Crystal  Case  Theory  Effective coordination number of W  Mean bond length of W [Å]  Effective coordination number of O  Mean bond length of O [Å]
Mg-W co-doped m-Hf0.5Zr0.5O2 (P21/c), 3.12 cat% Mg and 3.12 cat% W  stress-free, one quasi-random Hf15Zr15MgWO64 cell  r2SCAN+rVV10  6.3  1.972  3.4  2.124